DFT results

adsorbate-free W(110), surface W atom (bonded to 10 W, and to Cl and Al of the adsorbate; 0.1 Å above the adsorbate-free surface's top heavy atom; one of 2 alike) beside reacted AlCl3 (split into AlCl (on W) and 2 × Cl (on W)), coverage 0.88 per nm² by PBEsol ΔSCF on r²SCAN+rVV10 geometries (remark: its lab check passed, but had no case like this; other products may be lower) → tungsten 4f7/2 electron binding energy below the Fermi level after calibration against a single experimental peak 31.17 eV, binding energy offset of the tungsten 4f7/2 photoemission peak from the substrate's own peak -0.23 eV